Calculated properties

formula, space group, case, functional, plasma energy of the free electrons [eV]
Ti₂NbSn, "Fm3̄m, No. 225", "wavelength: 633, thickness: 10", "PBEsol, from the optical spectrum", 3.77
ZrW3N4, Pm-3m, -, "r2SCAN, from the optical spectrum", 7.41
WSi, "P4/nmm, No. 129", -, "r2SCAN, from the optical spectrum", 3.46
Hf₂Zn, "I4/mmm, No. 139", -, "r2SCAN, from the optical spectrum", 4.30
La₄ZrN₄, "R3̄m, No. 166", -, "r2SCAN, from the optical spectrum", 3.57
ZnSbAs, R3m, -, "r2SCAN, from the optical spectrum", 6.62
Sc₄Mg₃Co, "P4/mmm, No. 123", -, "r2SCAN, from the optical spectrum", 3.56
Sc₃TiN₄, "Cmmm, No. 65", "wavelength: 633, thickness: 10", "PBEsol, from the optical spectrum", 4.79